When triclinic AlCdCl4 (P-1) is calculated with r²SCAN+rVV10, the vibrational free energy (50 K) is 34 meV/atom, the vibrational free energy (100 K) is 28 meV/atom, the vibrational free energy (200 K) is 4 meV/atom, the vibrational free energy (298 K) is -30 meV/atom, the vibrational free energy (600 K) is -175 meV/atom and the vibrational free energy (1000 K) is -426 meV/atom. We ran r²SCAN on orthorhombic caesium tetrafluorobromate (CsBrF4) (Immm) and found that its vibrational free energy (50 K) is 36 meV/atom, its vibrational free energy (100 K) is 30 meV/atom, its vibrational free energy (200 K) is 7 meV/atom, its vibrational free energy (298 K) is -26 meV/atom, its vibrational free energy (600 K) is -168 meV/atom and its vibrational free energy (1000 K) is -414 meV/atom. We ran r²SCAN on hexagonal Al9BaNi2 (P6/mmm) and found that its vibrational free energy (50 K) is 42 meV/atom, its vibrational free energy (100 K) is 39 meV/atom, its vibrational free energy (200 K) is 26 meV/atom, its vibrational free energy (298 K) is 3 meV/atom, its vibrational free energy (600 K) is -110 meV/atom and its vibrational free energy (1000 K) is -317 meV/atom. When K4Na2TeO6 (P21/c) is calculated with r²SCAN, the vibrational free energy (50 K) is 51 meV/atom, the vibrational free energy (100 K) is 48 meV/atom, the vibrational free energy (200 K) is 35 meV/atom, the vibrational free energy (298 K) is 13 meV/atom, the vibrational free energy (600 K) is -94 meV/atom and the vibrational free energy (1000 K) is -292 meV/atom. When orthorhombic Au2BaS4Si (I222) is calculated with r²SCAN+rVV10, the vibrational free energy (50 K) is 37 meV/atom, the vibrational free energy (100 K) is 31 meV/atom, the vibrational free energy (200 K) is 9 meV/atom, the vibrational free energy (298 K) is -23 meV/atom, the vibrational free energy (600 K) is -162 meV/atom and the vibrational free energy (1000 K) is -405 meV/atom. When tetragonal Ag2MnS4Sn (I-4) is calculated with r²SCAN, the vibrational free energy (50 K) is 31 meV/atom, the vibrational free energy (100 K) is 25 meV/atom, the vibrational free energy (200 K) is 2 meV/atom, the vibrational free energy (298 K) is -32 meV/atom, the vibrational free energy (600 K) is -177 meV/atom and the vibrational free energy (1000 K) is -429 meV/atom. When NiSi (Pmmn) is calculated with r²SCAN, the vibrational free energy (50 K) is 47 meV/atom, the vibrational free energy (100 K) is 45 meV/atom, the vibrational free energy (200 K) is 35 meV/atom, the vibrational free energy (298 K) is 15 meV/atom, the vibrational free energy (600 K) is -87 meV/atom and the vibrational free energy (1000 K) is -280 meV/atom. When Ba3Bi2RuO9 (P-1) is calculated with r²SCAN, the vibrational free energy (50 K) is 44 meV/atom, the vibrational free energy (100 K) is 40 meV/atom, the vibrational free energy (200 K) is 24 meV/atom, the vibrational free energy (298 K) is -2 meV/atom, the vibrational free energy (600 K) is -122 meV/atom and the vibrational free energy (1000 K) is -339 meV/atom. When tetragonal neodymium tetraboride (NdB4) (P4/mbm) is calculated with r²SCAN, the vibrational free energy (50 K) is 101 meV/atom, the vibrational free energy (100 K) is 100 meV/atom, the vibrational free energy (200 K) is 95 meV/atom, the vibrational free energy (298 K) is 85 meV/atom, the vibrational free energy (600 K) is 25 meV/atom and the vibrational free energy (1000 K) is -105 meV/atom. When orthorhombic dirubidium selenate (Rb2SeO4) (Pnma) is calculated with r²SCAN, the vibrational free energy (50 K) is 55 meV/atom, the vibrational free energy (100 K) is 50 meV/atom, the vibrational free energy (200 K) is 30 meV/atom, the vibrational free energy (298 K) is 2 meV/atom, the vibrational free energy (600 K) is -123 meV/atom and the vibrational free energy (1000 K) is -344 meV/atom. When monoclinic Se5Te (C2) is calculated with r²SCAN+rVV10, the vibrational free energy (50 K) is 21 meV/atom, the vibrational free energy (100 K) is 14 meV/atom, the vibrational free energy (200 K) is -13 meV/atom, the vibrational free energy (298 K) is -52 meV/atom, the vibrational free energy (600 K) is -215 meV/atom and the vibrational free energy (1000 K) is -492 meV/atom. We ran r²SCAN on orthorhombic BaMgO2 (Cmcm) and found that its vibrational free energy (50 K) is 54 meV/atom, its vibrational free energy (100 K) is 51 meV/atom, its vibrational free energy (200 K) is 39 meV/atom, its vibrational free energy (298 K) is 18 meV/atom, its vibrational free energy (600 K) is -84 meV/atom and its vibrational free energy (1000 K) is -277 meV/atom. When monoclinic La2O6Se (C2/c) is calculated with r²SCAN, the vibrational free energy (50 K) is 63 meV/atom, the vibrational free energy (100 K) is 61 meV/atom, the vibrational free energy (200 K) is 50 meV/atom, the vibrational free energy (298 K) is 31 meV/atom, the vibrational free energy (600 K) is -65 meV/atom and the vibrational free energy (1000 K) is -248 meV/atom. We ran r²SCAN+rVV10 on tetragonal ordered CdTe0.5S0.5 (I-42d) and found that its vibrational free energy (50 K) is 24 meV/atom, its vibrational free energy (100 K) is 17 meV/atom, its vibrational free energy (200 K) is -11 meV/atom, its vibrational free energy (298 K) is -49 meV/atom, its vibrational free energy (600 K) is -210 meV/atom and its vibrational free energy (1000 K) is -483 meV/atom. We ran r²SCAN+rVV10 on tetragonal MnRbSb (P4/nmm) and found that its vibrational free energy (50 K) is 19 meV/atom, its vibrational free energy (100 K) is 12 meV/atom, its vibrational free energy (200 K) is -16 meV/atom, its vibrational free energy (298 K) is -56 meV/atom, its vibrational free energy (600 K) is -223 meV/atom and its vibrational free energy (1000 K) is -504 meV/atom. When trigonal CaF6LiV (P312) is calculated with r²SCAN+U, the vibrational free energy (50 K) is 53 meV/atom, the vibrational free energy (100 K) is 52 meV/atom, the vibrational free energy (200 K) is 41 meV/atom, the vibrational free energy (298 K) is 22 meV/atom, the vibrational free energy (600 K) is -76 meV/atom and the vibrational free energy (1000 K) is -263 meV/atom. We ran r²SCAN+U on monoclinic Cs2F6NaV (C2/m) and found that its vibrational free energy (50 K) is 40 meV/atom, its vibrational free energy (100 K) is 36 meV/atom, its vibrational free energy (200 K) is 18 meV/atom, its vibrational free energy (298 K) is -10 meV/atom, its vibrational free energy (600 K) is -136 meV/atom and its vibrational free energy (1000 K) is -361 meV/atom. When rhombohedral CeRbS2 (R-3m) is calculated with r²SCAN+rVV10, the vibrational free energy (50 K) is 27 meV/atom, the vibrational free energy (100 K) is 22 meV/atom, the vibrational free energy (200 K) is 0.0 meV/atom, the vibrational free energy (298 K) is -33 meV/atom, the vibrational free energy (600 K) is -178 meV/atom and the vibrational free energy (1000 K) is -430 meV/atom. We ran r²SCAN on tetragonal Bi2FePtZr2 (I-42d) and found that its vibrational free energy (50 K) is 27 meV/atom, its vibrational free energy (100 K) is 22 meV/atom, its vibrational free energy (200 K) is 1 meV/atom, its vibrational free energy (298 K) is -31 meV/atom, its vibrational free energy (600 K) is -174 meV/atom and its vibrational free energy (1000 K) is -423 meV/atom. When vacancy-ordered double perovskite caesium hexachloroplatinate (Fm-3m) is calculated with r²SCAN+rVV10, the vibrational free energy (50 K) is 28 meV/atom, the vibrational free energy (100 K) is 22 meV/atom, the vibrational free energy (200 K) is -2 meV/atom, the vibrational free energy (298 K) is -37 meV/atom, the vibrational free energy (600 K) is -188 meV/atom and the vibrational free energy (1000 K) is -446 meV/atom. When kesterite Cu2GeTe4Zn is calculated with r²SCAN+rVV10, the vibrational free energy (50 K) is 23 meV/atom, the vibrational free energy (100 K) is 17 meV/atom, the vibrational free energy (200 K) is -8 meV/atom, the vibrational free energy (298 K) is -44 meV/atom, the vibrational free energy (600 K) is -199 meV/atom and the vibrational free energy (1000 K) is -465 meV/atom. We ran r²SCAN on scheelite strontium tungsten oxide (I41/a) and found that its vibrational free energy (50 K) is 66 meV/atom, its vibrational free energy (100 K) is 64 meV/atom, its vibrational free energy (200 K) is 51 meV/atom, its vibrational free energy (298 K) is 31 meV/atom, its vibrational free energy (600 K) is -67 meV/atom and its vibrational free energy (1000 K) is -252 meV/atom. When wurtz-stannite AgCd2GaSe4 (Pmn21) is calculated with r²SCAN+rVV10, the vibrational free energy (50 K) is 23 meV/atom, the vibrational free energy (100 K) is 16 meV/atom, the vibrational free energy (200 K) is -11 meV/atom, the vibrational free energy (298 K) is -50 meV/atom, the vibrational free energy (600 K) is -211 meV/atom and the vibrational free energy (1000 K) is -485 meV/atom. We ran r²SCAN on α-neodymium metaborate and found that its vibrational free energy (50 K) is 112 meV/atom, its vibrational free energy (100 K) is 111 meV/atom, its vibrational free energy (200 K) is 105 meV/atom, its vibrational free energy (298 K) is 94 meV/atom, its vibrational free energy (600 K) is 32 meV/atom and its vibrational free energy (1000 K) is -98 meV/atom.